First-principles data

At the optB88-vdW//rev-vdW-DF2 level, PF3 adsorbed on Mo(110) (remark: the same calculation in rev-vdW-DF2 missed its lab check on binding energies) shows a Gibbs adsorption energy within the harmonic approximation at 200 °C and 10 Pa of -0.28 eV, a Gibbs adsorption energy within the harmonic approximation at 300 °C and 10 Pa of -0.03 eV and a Gibbs adsorption energy within the harmonic approximation at 400 °C and 10 Pa of 0.21 eV.
At the DFT-r2SCAN level, a non-defective Si–O linkage near the a-SiO2/a-InGaZnO4 heterointerface (model 2) (2.1 Å into the amorphous SiO2 from interface 1, total charge 0, reaction: Si-O + a free H atom → Si• + H-O) (remark: one path at one site in one model; an end point may not be fully relaxed; a higher saddle may be missing; more than one step, with one saddle converged; not checked against measurements) shows a forward reaction barrier of 0.81 eV.
At the DFT-r2SCAN level, an O atom (bonded to 2 In and 2 Zn; 2.79 Å from the defect) at interstitial H (charge +1; as a hydroxyl; nearest metals Zn at 2.3 Å, In at 2.6 Å, In at 2.8 Å, In at 2.9 Å and Zn at 3.2 Å) in amorphous indium-zinc oxide (1:2 In:Zn) (remark: not checked against measurements; a learned potential made the glass; without the cell's charged background, about 0.2 eV higher per unit of positive charge; with the core hole its sign may differ) shows an initial-state chemical shift of the O 1s binding energy from its mean in the defect-free film of 0.21 eV and an initial-state O 1s core-level binding energy shift relative to the same atom in the defect-free structure of 0.41 eV.
According to rev-vdW-DF2, SiH3-covered Si/Ti-terminated C54-TiSi2(131) (a < b < c setting) (in-plane cell area 1.11 nm²) has a φ (coverage 3.6 nm⁻²) of 4.63 eV, an adsorbate Bader charge, averaged over the adlayer, at 3.6 adsorbates/nm² of -0.27 e, a φ (coverage 4.5 nm⁻²) of 4.56 eV, an adsorbate Bader charge, averaged over the adlayer, at 4.5 adsorbates/nm² of -0.27 e, a φ (coverage 5.4 nm⁻²) of 4.48 eV and an adsorbate Bader charge, averaged over the adlayer, at 5.4 adsorbates/nm² of -0.26 e.
At the HSE06-D3(BJ)//r2SCAN+rVV10 with a ωB97M-V cluster correction level, the etch step (*C)3Si(OH) + HBr(g) → (*C)3SiBr + H2O(g) (HBr replacing OH) on (0001)-oriented 4H-SiC whose topmost Si atoms each carry one OH (simulation cell of 0.98 nm²) (remark: r2SCAN+rVV10 missed its lab check on barriers; a higher saddle may lie on the way; on the hexagonally stacked one of this polytype's two terraces; the saddle covers only a later part of the step; the saddle covers only part of the step; the saddle may be that of another motion) shows an E(TS) − E(adsorbed products) of 2.35 eV.
According to ωB97M-V//ωB97X-D3(BJ), the reaction RhOBr⁺(g) → RhBr(g) + O⁺(g) (remark: not checked against measurements; a ground state's spin is unsure) has an E_diss at 0 K of 7.46 eV.
At the r2SCAN+rVV10 level, the reaction thiophene → C4H4S* (with its ring open) on clean TiN (100) facet (A = 1.16 nm² per cell) shows a dTS(C–S) of the bond cleaved in the reaction of 2.47 Å and a lower bound on the magnitude of the imaginary vibrational frequency at the transition state of 344 cm⁻¹.
At the r2SCAN+rVV10 level, one H2 molecule in Ta2O5 (amorphous) (static geometry at the minimum-energy site of one simulation cell, centre 2.4 Å from the closest atom of the guest-free glass, closest contact H···O = 2.21 Å) (remark: a learned potential made the glass) shows an atoms-in-molecules (AIM) net molecular charge of 0.00 e, an intramolecular bond distance of 0.743 Å, a largest single-atom displacement of the glass network of 0.11 Å and a strain energy of the glass network of 0.03 eV.
According to rev-vdW-DF2, loss of one Br atom from adsorbed MoBr4 to the surface, forming MoBr3* and Br*, on Si-terminated Mo3Si(110) (remark: this method missed its lab check; it probably has a faster way to split) has an activation energy from the adsorbed reactant of 0.17 eV and an apparent activation energy relative to the gas-phase reactant of -3.44 eV.
According to DFT-PBEsol, wurtzite-phase GaN ((0001) film, -1% epitaxial strain) (remark: the same calculation in r2SCAN+rVV10 missed its lab check) has an ε∞ perpendicular to c of 5.75 and a high-frequency dielectric constant parallel to the c axis of 6.02.
According to r2SCAN + T-matrix and Boltzmann transport, interstitial K (K_i) in diamond cubic Si (defects of charge +1, ignoring scattering from mobile carriers) (remark: this method missed its lab check on dopants that give free carriers) has a 300 K lattice thermal conductivity at a defect density of 1E17 cm-3 of 165 W/(m K), a lattice thermal conductivity at 300 K for a defect concentration of 1 × 10¹⁸ cm⁻³ of 162 W/(m K), a phononic thermal conductivity at 300 K with 1 × 10¹⁹ defects per cubic centimetre of 144 W/(m K), a lattice thermal conductivity at 300 K for a defect concentration of 1 × 10²⁰ cm⁻³ of 88.0 W/(m K) and a κL at 300 K with 1 × 10²¹ defects/cm³ of 36.7 W/(m K).
At the DFT-r2SCAN level, chlorine substituting for ruthenium at the Σ9 (221)[11̄0] symmetric tilt grain boundary in CsCl-type RuAl (substituting on the most compressed Ru site, one solute atom per 0.80 nm²) (remark: not checked against measurements; the solute relaxes over 1 Å off that site) shows a bulk-to-segregation-site energy difference for the solute, substitutional in bulk RuAl as reference (negative = exothermic segregation) of -1.05 eV.
According to r2SCAN-D4/SMD//B3LYP-D4, the aqueous cleavage of the Si-N bond of Si(NH2)2F-NHSiH3 (a cluster model of silicon nitride) by F⁻ (6 further explicit waters, etchant at 1 mol/L, associative path) (remark: this method missed its lab check) has a reactant-complex free energy at 25 °C, referenced to the free reactants of 4.7 kJ mol⁻¹, a relative Gibbs energy of TS1 (Si-O formation, 25 °C, separated reactants taken as zero) of 37.7 kJ mol⁻¹, a Gibbs free energy at 25 °C of adduct intermediate Int1 referenced to the infinitely separated reactants of 27.2 kJ mol⁻¹, a ΔG(separated reactants → TS2) at 25 °C with 2 H transfers in TS2 of 37.4 kJ mol⁻¹, a ΔG of the second intermediate vs. separated reactants (adduct, 25 °C) of 32.4 kJ mol⁻¹ and a ΔG(separated reactants → H-transfer TS3) at 25 °C of 34.9 kJ mol⁻¹.
At the r2SCAN+rVV10 level, the reaction HBr(g) → Br(surface) + 1/2 H2(g) on initially clean Cu(100) after adsorption of 7.9 Br atoms per nm² (surface area of 1.01 nm² per cell) (remark: this method missed its lab check) shows a mean energy of reaction for building up this coverage from zero of -1.68 eV.
At the B2GP-PLYP-D3(BJ)//ωB97X-D3(BJ) level, gaseous CoCl2(NMe3)⁺ (quintet, in loosely held pieces, cation of: dichloro(trimethylamine)cobalt) (remark: the triplet is spin-contaminated, so the true gap may differ much; a ground state's spin is unsure) shows a ΔE_elec(triplet − quintet) of 0.49 eV.
According to ωB97M-V//ωB97X-D3(BJ), gaseous TiMeCl (name: chloro(methyl)titanium) has a contribution of titanium 3d atomic orbitals to the molecular orbital that loses an electron on vertical ionization of 56 %, a contribution of titanium 4s atomic orbitals to the molecular orbital that loses an electron on vertical ionization of 35 %, a fraction of the vertically ionized orbital outside the occupied free-atom shells of 4 % and an rms radius of the hole orbital for vertical ionization of 1.5 Å.